tetragonal ZnCdSr₄ in P4/mmm, No. 123 | r²SCAN | σ_abs/V for a small spherical nanoparticle in water at λ = 400–700 nm 54 μm²/μm³ | σ_abs/V for a small spherical nanoparticle in water at λ = 700–1350 nm 7.2 μm²/μm³